Q: What does HSE06-D3(BJ)//r²SCAN+rVV10 give for the reaction O-H* + HfCp(OMe)3 → O-Hf(OMe)3* + CpH (HfCp(OMe)3 = (cyclopentadienyl)trimethoxohafnium) at a full inhibitor layer of aniline (bound by aniline + OH* → C6H6N* + H2O; 4.2 per nm²) on non-crystalline HfO2 with 6.7 surface OH groups per square nanometer (1.19 nm² cell) (remark: not checked against measurements; from a constrained structure, not a true saddle; one patch of a glass that a learned potential made)?
A: The TS energy relative to separated reactants is 3.15 eV, the transition-state energy relative to the adsorbed state is 3.88 eV and the shift of the transition-state energy by the inhibitor, inhibited less uninhibited surface, each at its best site is 4.75 eV.

Task: estimate the r²SCAN+rVV10 result for the reaction Ru(EtCp)2 → C14H17Ru* + H* (by C-H scission; Ru(EtCp)2 = bis(ethylcyclopentadienyl)ruthenium) at a full inhibitor layer of p-toluidine (bound by toluidine → C7H8N* + ½ H2; 1.9 per nm²), less one molecule per cell, on clean Ru(0001) (1.57 nm² cell) (remark: not checked against measurements; a higher saddle may lie on the way).
Answer: TS energy relative to separated reactants -1.24 eV, transition-state energy relative to the adsorbed state 1.12 eV and shift of the transition-state energy by the inhibitor, inhibited less uninhibited surface, each at its best site 1.05 eV

Q: What does r²SCAN+rVV10 give for the reaction Ru(EtCp)2 → C14H17Ru* + H* (by C-H scission; Ru(EtCp)2 = bis(ethylcyclopentadienyl)ruthenium) at a full inhibitor layer of butyltrihydroxysilane (bound by Si(nBu)(OH)3 → SiC4H11O3* + ½ H2; 5.4 per nm²), less one molecule per cell, on clean Cu(111) (1.48 nm² cell) (remark: not checked against measurements; a higher saddle may lie on the way; an unconfirmed saddle; the inhibitors move aside, over an unknown barrier; the reference layer relaxed to a lower form)?
A: The TS energy relative to separated reactants is 2.34 eV, the transition-state energy relative to the adsorbed state is 2.90 eV and the shift of the transition-state energy by the inhibitor, inhibited less uninhibited surface, each at its best site is 2.38 eV.

Task: estimate the RPBE//r²SCAN+rVV10 result for the reaction ZrCp(NMe2)3 → Zr(NMe2)3* + C5H5* (ZrCp(NMe2)3 = (cyclopentadienyl)tris(dimethylamido)zirconium) on bare TiN(100) (1.16 nm² cell) (remark: r2SCAN+rVV10 missed its lab check on barriers; from a constrained structure, not a true saddle).
Answer: TS energy relative to separated reactants 2.18 eV

Q: What does r²SCAN+rVV10 give for the reaction Ru(EtCp)2 → Ru(EtCp)* + EtCp* (Ru(EtCp)2 = bis(ethylcyclopentadienyl)ruthenium) at a full inhibitor layer of butanethiol (bound by BuSH → C4H9S* + ½ H2; 6.1 per nm²) on bare W(110) (1.48 nm² cell) (remark: not checked against measurements; from a constrained structure, not a true saddle; the inhibitors move aside, over an unknown barrier)?
A: The TS energy relative to separated reactants is 9.99 eV, the transition-state energy relative to the adsorbed state is 10.45 eV and the shift of the transition-state energy by the inhibitor, inhibited less uninhibited surface, each at its best site is 13.41 eV.

Q: What does HSE06-D3(BJ)//r²SCAN+rVV10 give for the reaction O-[C10H23Si]* + MoO2Cl2 → O-MoOCl2(O[C10H23Si])* at a full inhibitor layer of (dimethylamino)dimethyl(octyl)silane (bound by SiMe2(nOct)(NMe2) + H* → SiC10H23* + C2H7N; 2.8 per nm²), less one molecule per cell, on amorphous SiO2 with 4.1 OH per nm² (1.45 nm² cell) (remark: not checked against measurements; one patch of a glass that a learned potential made; the reference layer relaxed to a lower form; the slab has a lower form)?
A: The TS energy relative to separated reactants is 1.12 eV, the transition-state energy relative to the adsorbed state is 1.89 eV and the ΔE_rxn (separated reactants → adsorbed products) is -0.35 eV.

Task: estimate the rev-vdW-DF2//r²SCAN+rVV10 result for the reaction RuCp2 → Ru(C5H5)* + C5H5* (RuCp2 = bis(cyclopentadienyl)ruthenium) on bare amorphous Al2O3 (1.11 nm² cell) (remark: r2SCAN+rVV10 missed its lab check on barriers; a lower path may exist; one patch of a glass that a learned potential made).
Answer: TS energy relative to separated reactants 1.47 eV